Ru$_{2}$B$_{3}$ (10$\bar{1}$2) (P6$_{3}$/mmc)/Bi (01$\bar{1}$2) (R$\bar{3}$m) stack / r2SCAN+rVV10 / work of separation: 1.84 J/m² / shortest distance across: 2.42 Å / contact potential: 0.725 eV
In (110) (I4/mmm)/W (110) (Im$\bar{3}$m) stack, coincidence cell 2 / r2SCAN+rVV10 / work of separation: 2.70 J/m² / shortest distance across: 2.82 Å / contact potential: -0.914 eV
Ca$_{3}$Ti$_{2}$O$_{7}$ (110) (Cmc2$_{1}$)/MgAl$_{2}$O$_{4}$ (111) (Fd$\bar{3}$m) interface / r2SCAN+rVV10 with HSE06 band edges / valence offset (film less substrate): -1.61 eV / conduction offset (film less substrate): -4.85 eV
BiOCl monolayer on a Zr (0001) electrode / r2SCAN+rVV10 with HSE06 band edges (remark: the sheet didn't stay whole; this method failed a lab check: a barrier's change between two contacts, against spectra) / electron barrier: 2.90 eV / hole barrier: 0.640 eV
β-Al$_{0.25}$In$_{0.25}$Ga$_{1.5}$O$_{3}$/β-Al$_{0.75}$Ga$_{1.25}$O$_{3}$, strained to β-Ga$_{2}$O$_{3}$ ($\bar{2}$01) / a dielectric-dependent hybrid+SOC (remark: this method failed a lab check: barrier for holes) / hole barrier from the first layer into the second: 0.223 eV
Cmcm TaB(010) on Fm-3m KCl(100) / r2SCAN+rVV10 (remark: this method failed a lab check: work of separation) / work of separation: 0.486 J/m²
P63mc CdS(10-10) on P4mm BaTiO3(100) / r2SCAN+rVV10 with HSE06 band edges / valence offset (film less substrate): 1.55 eV / conduction offset (film less substrate): 0.453 eV
Ba0.5Sr0.5Zr0.25Sn0.75O3/SrSnO3 on KNbO3(001) / a dielectric-dependent hybrid+SOC (remark: this method failed a lab check: barrier for electrons) / electron barrier from the first layer into the second: -0.898 eV
P63/mmc Ti2AlC(0001) on P-31m BaSb2O6(10-11) / r2SCAN+rVV10 with HSE06 band edges (remark: this method failed a lab check: a barrier's change between two metals on one substrate) / electron barrier: 0.714 eV / hole barrier: 4.15 eV
ZrO$_{2}$ (101) (P4$_{2}$/nmc)/InN (0001)A (P6$_{3}$mc) stack / r2SCAN+rVV10 / work of separation: 1.87 J/m² / shortest distance across: 1.90 Å / interface dipole: -0.0514 eV
α-In$_{2}$Se$_{3}$ monolayer (tetrahedral In down) on a Pb (110) electrode / r2SCAN+rVV10 with HSE06 band edges (remark: this method failed a lab check: a barrier's change between two contacts, against spectra) / electron barrier: 0.170 eV / hole barrier: 1.37 eV
TiS$_{3}$ monolayer on a Pb (110) electrode / r2SCAN+rVV10 / unrelaxed work of separation: 0.504 J/m² / spacing: 2.92 Å / work function of the contact: 3.79 eV / change of vacuum level on adding the sheet: 1.13 eV
Re on Ge(001) / r2SCAN / interface energy: 1.55 J/m²
R-3m Bi3Se4(0001) on C2/c YNbO4(010) / r2SCAN+rVV10 (remark: this method failed a lab check: work of separation) / work of separation: 0.317 J/m²
ScAl$_{3}$ (110) (Pm$\bar{3}$m)/MoO$_{3}$ (100) (Pnma) stack / r2SCAN+rVV10 (remark: this method failed a lab check: work of separation) / work of separation: 3.18 J/m²
Ge$_{0.875}$Sn$_{0.125}$/Si$_{0.0625}$Ge$_{0.84375}$Sn$_{0.09375}$, strained to Si$_{0.5}$Ge$_{0.5}$ (001) / HSE06+SOC / electron barrier from the first layer into the second: 0.0483 eV / hole barrier from the first layer into the second: 0.0872 eV / calculated second layer's gap: 0.429 eV